Calculations on the reaction C4H9S* → C4H8 + S* + H* at a full inhibitor layer of butanethiol (bound by BuSH + NH2* → C4H9S* + NH3; 3.8 per nm²) on aminated monoclinic HfO2(001), with 3.8 bridging NH2 and 3.8 bridging OH per nm² (1.06 nm² cell) with transition-state theory on r2SCAN+rVV10 (remark: this method missed its lab check on layers' densities and losses; a higher saddle may lie on the way; other bonds change too; the slab has a lower form; with estimated vibrations) yield a forward log10 A (A in s⁻¹, 250 °C) of 13.7 and a log10 k_fwd (k_fwd in s⁻¹) at 250 °C of -14.4.
With optB88-vdW//r2SCAN+rVV10, we obtain for the reaction [C3H3N2]* + Ru(tmm)(CO)3 → [C3H3N2]Ru(tmm)(CO)2* + CO (Ru(tmm)(CO)3 = tricarbonyl(trimethylenemethane)ruthenium) at a full inhibitor layer of imidazole (bound by imidazole → C3H3N2* + ½ H2; 3.9 per nm²) on clean TiN(100) surface (surface cell area 1.78 nm²) (remark: not checked against measurements; other bonds change too) an energy of the adsorbed products relative to the separated reactants of -0.09 eV and a reaction energy including product desorption, relative to the separated reactants of -0.05 eV.
Calculations on the reaction [C4H9S]* + Hf(MeCp)2Me2 → Me* + [C4H9S]Hf(MeCp)2Me (Hf(MeCp)2Me2 = dimethylbis(methylcyclopentadienyl)hafnium) at a full inhibitor layer of butanethiol (bound by BuSH → C4H9S* + ½ H2; 5.7 per nm²) on clean Ru(0001) surface (supercell area 1.57 nm², p_gas = 10 Pa) with transition-state theory on r2SCAN+rVV10 (remark: not checked against measurements; a structure isn't fully relaxed; an inhibitor lifts off the surface, over an unknown barrier; from a constrained structure, not a true saddle; the final products' energy is unknown; with estimated vibrations) yield a log10(r_net / s⁻¹) per site at 150 °C, competing reactions neglected of -40.0, a log10(r_net / s⁻¹) per site at 250 °C, competing reactions neglected of -33.0 and a log10(r_net / s⁻¹) per site at 350 °C, competing reactions neglected of -28.2.
Calculations on the reaction O-[C6H12BO2]* + MoCl5 → O-MoCl4* + [C6H12BO2]Cl at a full inhibitor layer of pinacolborane (bound by HBpin + H* → BC6H12O2* + H2; 2.7 per nm²), less one molecule per cell, on a-Al2O3 with an OH site density of 7.2 sites/nm² (supercell area 1.11 nm², p_gas = 10 Pa) with transition-state theory on optB88-vdW//r2SCAN+rVV10 (remark: not checked against measurements; an unconfirmed saddle; one patch of a glass that a learned potential made; the slab has a lower form; with estimated vibrations) yield a log10(r_net / s⁻¹) per site at 250 °C, competing reactions neglected of 2.1, a log10(r_net / s⁻¹) per site at 400 °C, competing reactions neglected of 1.3 and a log10(r_net / s⁻¹) per site at 550 °C, competing reactions neglected of 0.9.
Calculations on the reaction [C2H5O]* + Mo(cht)(CO)3 → [C2H5O]Mo(cht)(CO)2* + CO (Mo(cht)(CO)3 = tricarbonyl(cycloheptatriene)molybdenum) at a full inhibitor layer of ethanol (bound by EtOH → C2H5O* + ½ H2; 6.7 per nm²) on clean W(110) surface (surface cell area 1.48 nm²) with r2SCAN+rVV10 (remark: not checked against measurements; from a constrained structure, not a true saddle) yield a saddle-point energy relative to the isolated reactants of 4.09 eV and an activation energy E_a referenced to the adsorbed state of 4.72 eV.
Calculations on the reaction [C4H9S]* + Ru(EtCp)2 → EtCp* + [C4H9S]Ru(EtCp) (Ru(EtCp)2 = bis(ethylcyclopentadienyl)ruthenium) at a full inhibitor layer of butanethiol (bound by BuSH → C4H9S* + H*; 0.7 per nm²) on dried non-crystalline SiO2 featuring exposed, strained Si sites and free OH groups at an areal density of 1.4 nm⁻² (surface cell area 1.45 nm²) with r2SCAN+rVV10 (remark: not checked against measurements; one patch of a glass that a learned potential made; the slab has a lower form) yield an energy of the adsorbed products relative to the separated reactants of 0.82 eV and a reaction energy including product desorption, relative to the separated reactants of 2.24 eV.
Calculations on hydridodimethylaluminium adsorbed on a full inhibitor layer of aniline (bound by aniline → C6H6N* + ½ H2; 5.4 per nm²) on clean Cu(111) surface (surface cell area 1.48 nm²) with r2SCAN+rVV10 yield a closest Al···C contact, Al of the molecule to C of an inhibitor of 2.59 Å, a z(Al, precursor) − z(top heavy atom, undisturbed layer) of 2.3 Å and a net Bader charge on the adsorbed molecule of 0.00 e.
With optB88-vdW//r2SCAN+rVV10, we obtain for tricarbonyl(trimethylenemethane)ruthenium adsorbed on a full inhibitor layer of trimethoxy(propyl)silane (bound by Si(nPr)(OMe)3 → SiC6H15O3* + ½ H2; 1.4 per nm²) on bare Co(0001) (1.47 nm² cell) (remark: not checked against measurements; it binds more strongly between the inhibitors) an energy of molecular adsorption, with negative values meaning bound of -0.67 eV.
Calculations on butanal adsorbed on bare cubic TaN(100), distorted (surface cell area 1.54 nm²) with r2SCAN+rVV10 (remark: a bond of the adsorbed molecule is much longer than in the gas; its electronic state is in doubt; the ideal slab's distortion is peculiar to this cell) yield a μ_cell(after adsorption) − μ_cell(before adsorption), positive for the positive end outward of 0.02 e Å, an adsorbate-induced work function shift of -0.05 eV, a ZPE correction to the adsorption energy of 0.02 eV and a harmonic entropy change of adsorption, ΔS_ads(250 °C, 1 bar) of -215 J/(mol K).
With transition-state theory on r2SCAN+rVV10, we obtain for the reaction AsH3 → AsH2* + H* on Ge(100)-(2×1), with one H on each dimer atom (1.28 nm² cell, gas at 10 Pa) (remark: this method missed its lab check on sticking probabilities; with estimated vibrations) a log10 of the prefactor of the reaction from the adsorbed state in s⁻¹ at 250 °C of 11.9 and a log10 of the forward rate constant from the adsorbed state (s⁻¹) at 250 °C of -6.6.
With rev-vdW-DF2//r2SCAN+rVV10, we obtain for bis(ethylcyclopentadienyl)ruthenium adsorbed on a full inhibitor layer of butanethiol (bound by BuSH + OH* → C4H9S* + H2O; 5.5 per nm²), less one molecule per cell, on ZnO(0001) (wurtzite, hydroxylated, bridging OH 5.6/nm²) (surface cell area 1.44 nm²) (remark: not checked against measurements; the polar slab has an unscreened field) an energy of molecular adsorption, with negative values meaning bound of -0.51 eV.
Calculations on the reaction Mo(MeCp)(CO)2(NO) → Mo(CO)2(NO)* + MeCp* (Mo(MeCp)(CO)2(NO) = dicarbonyl(methylcyclopentadienyl)(nitrosyl)molybdenum) on a-Ta2O5 with an OH site density of 4.7 sites/nm² (surface cell area 1.27 nm²) with ωB97M-V//r2SCAN+rVV10 (remark: r2SCAN+rVV10 missed its lab check on barriers; one patch of a glass that a learned potential made; the saddle may be that of another motion; the slab has a lower form) yield an activation energy E_a referenced to the adsorbed state of 2.24 eV and a saddle-point energy relative to the isolated reactants of 0.76 eV.